First-principles data

amorphous indium-zinc oxide (2:1 In:Zn), O atom (neighbours In at 2.07 Å (which has 5 O), In at 2.07 Å (4 O), In at 2.25 Å (5 O); 2.17 Å from the defect) at an O vacancy holding one H (charge 0; as H on metal; the missing O was bonded to 4 In; nearest metals In at 2.0 Å, In at 2.2 Å, In at 2.2 Å, In at 2.7 Å and Zn at 3.6 Å)
functional: LAK on r2SCAN geometries
remark: a learned potential made the glass; it may ionize in a larger cell; this form is never the stable one in HSE06
s-projected atomic spin population (PAW sphere): 0.008 electrons
p-projected spin density integrated over the atomic PAW sphere: 0.078 electrons

TiN(100) (clean surface), reaction [C5H7O2]* + Mo(C6H6)2 → [C5H7O2]Mo(C6H6)* + C6H6 at a full inhibitor layer of acetylacetone (enol) (bound by Hacac → C5H7O2* + ½ H2; 3.4 per nm²), surface cell area 1.78 nm², p = 10 Pa
functional: transition-state theory on optB88-vdW//r2SCAN+rVV10
remark: not checked against measurements; a higher saddle may lie on the way; a spectator ligand has slipped on or left its metal; an unconfirmed saddle; its electronic state is in doubt; with estimated vibrations
activation energy for reaction out of the adsorbed state from the Arrhenius equation at 250 °C: 3.90 eV
base-10 logarithm of the unimolecular rate constant from the adsorbed state in s⁻¹ at 250 °C: -24.9

interstitial Hf near the interface of monoclinic HfO2(001) on amorphous SiO2, 1.1 Å into the amorphous SiO2 from interface 2, bonded to 5 O at charge +4, bonded to 6 O at charge -2
functional: HSE06
remark: one site in one model; includes a wider rearrangement of the stack; the defect moves or rebonds away from this site; this method missed its lab check
effective correlation energy U_eff at charge state +2: 2.15 eV
effective correlation energy U_eff at charge state +1: -0.98 eV
effective correlation energy U_eff at charge state 0: 2.14 eV
effective correlation energy U_eff at charge state -1: -0.29 eV

a-InGaZnO (In:Ga:Zn = 2:2:1), O atom (bonded to 1 In, 1 Ga and 1 Zn; 2.50 Å from the defect) at interstitial H (charge +1; as a hydroxyl; nearest metals Ga at 2.4 Å, Zn at 2.5 Å, Ga at 2.5 Å, Ga at 2.8 Å and In at 2.9 Å)
functional: LAK on r2SCAN geometries
remark: such values missed their lab check; a learned potential made the glass; includes a lasting rearrangement of the glass
C_Q(¹⁷O): 4.20 MHz